orthorhombic LiGaTeS (space group I2_12_12_1, orthorhombic) | strained cells' stresses (r2SCAN) | longitudinal modulus, as AMSET was given it 63 GPa
orthorhombic Tl2Cu2SnS4 (space group Ibam, orthorhombic) | strained cells' stresses (r2SCAN) | longitudinal modulus, as AMSET was given it 55 GPa
cubic BaSnO3 (space group Pm-3m, cubic) | strained cells' stresses (r2SCAN+rVV10) | longitudinal modulus, as AMSET was given it 305 GPa
InGeTe3 (space group R-3), temperature: 900, bands: hse06, carriers: electrons, doping: 19 | strained cells' stresses (r2SCAN+rVV10) | longitudinal modulus, as AMSET was given it 47 GPa
monoclinic Sc2GeTe4 (space group C2/m, monoclinic), temperature: 300, bands: hse06, carriers: holes, doping: 19 | strained cells' stresses (r2SCAN+rVV10) | longitudinal modulus, as AMSET was given it 78 GPa
tetragonal ordered CuIn0.5Ga0.5S2 (space group I-4, tetragonal) | strained cells' stresses (r2SCAN) | longitudinal modulus, as AMSET was given it 120 GPa
orthorhombic SrV2O6 (space group Pbcn, orthorhombic) | strained cells' stresses (r2SCAN) | longitudinal modulus, as AMSET was given it 164 GPa
trigonal Cd3Te2S (space group P3m1, trigonal) | strained cells' stresses (r2SCAN) | longitudinal modulus, as AMSET was given it 64 GPa
cubic Mg2GeO4 (space group Fd-3m, cubic) | strained cells' stresses (r2SCAN) | longitudinal modulus, as AMSET was given it 323 GPa
orthorhombic Cu2ZnGeSe2S2 (space group Pmn2_1, orthorhombic) | strained cells' stresses (r2SCAN) | longitudinal modulus, as AMSET was given it 119 GPa
NaInCl3 (space group P21), temperature: 900, bands: hse06, carriers: electrons, doping: 19 | strained cells' stresses (r2SCAN) | longitudinal modulus, as AMSET was given it 34 GPa
petzite (Ag3AuTe2) | strained cells' stresses (r2SCAN+rVV10) | longitudinal modulus, as AMSET was given it 70 GPa
hexagonal ordered In0.25Ga0.75Se (space group P6_3mc, hexagonal) | strained cells' stresses (r2SCAN) | longitudinal modulus, as AMSET was given it 40 GPa